DFT results

Compound & Symmetry & Case & Theory & Remark & Result \\
\hline
SiCl4 on the Si-terminated PtSi(011) surface (axes b < a < c) with a precoverage of 10.1 Pt per nm² & - & cell cross-section 1.58 nm^2 & RPBE//rev-vdW-DF2 & the same calculation in rev-vdW-DF2 missed its lab check on clean surfaces & adsorption energy, with more negative values meaning stronger binding 0.43 eV \\
amorphous indium gallium zinc oxide with an atomic ratio of In:Ga:Zn = 5:1:6 & - & Zn atom (bonded to 4 O; 3.77 Å from the defect) at an O vacancy holding one H (charge +1; as H on metal; the missing O was bonded to 2 In and 1 Ga; nearest metals Ga at 1.8 Å, In at 2.5 Å, In at 2.5 Å, Zn at 3.2 Å and In at 3.6 Å) & LAK on r²SCAN geometries & such values missed their lab check; a learned potential made the glass & ⁶⁷Zn quadrupole coupling C_Q (eQV_zz/h) -21.2 MHz \\
AlGa3P4 & P-43m & nickel substitutional on gallium, alloy with an ordered atomic arrangement & r²SCAN with HSE06 band edges & this method missed its lab check & highest stable charge q 0.00 e; minimum stable charge state -2 e \\
adsorbate-free W(110) & - & one impact of a neutral 50 eV Ar atom, projectile launched 75° from the normal, aimed to miss one top-layer tungsten atom by 1.79 Å and another by 1.24 Å, 0 K substrate, taken when the projectile feels the strongest force & r²SCAN+rVV10 on r²SCAN geometries & not checked against measurements; one trajectory, not a mean & system potential energy measured from that of the unperturbed target and the free projectile 2.88 eV \\
reaction Ru(acac)3* → Ru(CH3C(O)CC(CH3)O)(acac)2* + H* on Al-terminated RuAl(100) precovered with 14.9 Al per nm² & - & 1.61 nm² cell, acac: acetylacetonate & harmonic transition-state theory on rev-vdW-DF2 & this method missed its lab check on clean surfaces' barriers; the barrier may be far too high, as the path may not begin at the reactant's lowest pose; the layer is metastable; the barrier may be too low, as DFT didn't follow the whole path; may be too fast, as any rise to the separated fragments isn't counted & lg(k_fwd/s⁻¹) at 200 °C -3.3; lg(k_fwd/s⁻¹) at 300 °C -0.3; lg(k_fwd/s⁻¹) at 400 °C 1.9; log10 of the reactive sticking probability at 300 °C 0.0 \\
amorphous In-Ga-Zn oxide (In:Ga:Zn = 1:2:1) & - & O atom (bonded to 2 Ga and 1 Zn at 1.83 to 1.94 Å), defect-free, quenched sample 6 & r²SCAN with semicore states & such values missed their lab check; a learned potential made the glass & ¹⁷O quadrupolar coupling constant C_Q 4.07 MHz \\
reaction Ni(CH2CHCH2)(Cp)* → Ni(cyclo[CCHCHCHCH])(CH2CHCH2)* + H* on Ni-terminated δ-Ni2Si(100) (axes b < a < c) precovered with 7.6 H per nm² & - & cell cross-section 1.05 nm^2 & harmonic transition-state theory on rev-vdW-DF2 & this method missed its lab check on clean surfaces' barriers; the layer rearranges into a higher form than its reference, and a lower one may exist; DFT didn't follow the whole path; may be too fast, as any rise to the separated fragments isn't counted & log10(s_r) at 300 °C, with s_r the reactive sticking coefficient without blocking by the layer -0.1 \\
amorphous SiO2 surface with 4.1 OH groups per nm² & - & band of the bend of CH bonded to two C and Hf (the 2nd highest in wavenumber of 6 such; one mode per cell) at the reacting site after the step O-H* + (O)2Hf(C5H5)(NMe2)* → (O)3Hf(C5H5)* + HNMe2 (earlier: HfCp(NMe2)3 binds at O-H and loses NMe2 as HNMe2, then the grafted group loses NMe2 as HNMe2 to another O-H), supercell cross-section 1.5 nm² & PBEsol & not checked against measurements; one small patch, and a learned potential made the glass; the product may have lower forms; rough, from few k-points & in-plane infrared intensity I_x + I_y per cell 0.2 km/mol \\
amorphous-phase Ga2O3 & - & Ga atom (bonded to 5 O; to 4 O without the defect; 3.89 Å from the defect) at an O vacancy (charge +2; the missing O was bonded to 3 Ga; nearest metals Ga at 2.4 Å, Ga at 2.7 Å, Ga at 2.8 Å, Ga at 3.0 Å and Ga at 3.0 Å) & r²SCAN & not checked against measurements; a learned potential made the glass; without the cell's charged background, about 0.2 eV higher per unit of positive charge; with the core hole its sign may differ & Ga 1s XPS binding energy shift (initial-state approximation) referenced to the mean of all Ga sites in the defect-free film 0.06 eV; initial-state Ga 1s core-level binding energy shift relative to the same atom in the defect-free structure -0.05 eV \\
activated complex in the gas-phase protolytic reaction between SiH2Cl2 and CH3SH that yields SiH2ClSCH3 and HCl & - & along the singlet reaction coordinate & ωB97X-D3(BJ) & - & distance between the H and Cl atoms of the bond being made 1.78 Å; forming-bond H-Cl Mayer BO 0.28 \\
ferroelectric o-phase (Pca21) ZrO2 (001) layer between two grounded Ti-terminated TiN (111) contacts & - & 8 cation planes thick, rock-salt TiN strained to fit the film, abrupt single-domain model, polarization counted from cubic fluorite, with 1/2 O removed and 1/2 N added for each outermost cation at its top interface, polarized toward the top interface & LDA on r²SCAN+rVV10 geometries & the same calculation in HSE06 missed its lab check; a band edge is near the Fermi level in r2SCAN+rVV10, so carriers may spill into the film; electrons in the film probably pin an interface's barrier & n-type Schottky barrier with polarisation pointing away from the interface 0.70 eV; electron Schottky barrier height with polarization pointing toward the interface 0.20 eV; depth of the valence-band maximum below the electrode Fermi level (P away from the interface) 3.13 eV; hole barrier height for polarization directed toward the interface 3.63 eV \\
reaction Ru(Cp)* → Ru* + (Cp)* on Ru(10-15) & - & - & harmonic transition-state theory on r²SCAN+rVV10//rev-vdW-DF2 & the same calculation in rev-vdW-DF2 missed its lab check on barriers; an adsorbate's ring lies on the surface, and has nearly left its metal & lg(k_fwd/s⁻¹) at 200 °C 1.7; lg(k_fwd/s⁻¹) at 300 °C 3.7; lg(k_fwd/s⁻¹) at 400 °C 5.1 \\